Computed values

r2SCAN gives GaIn2La3 (P-3m1) (+1.5% axial strain along [11-20] at fixed cross-section) (remark: without LO-TO splitting) a maximum zone-center phonon frequency (no LO-TO splitting) of 141 cm-1.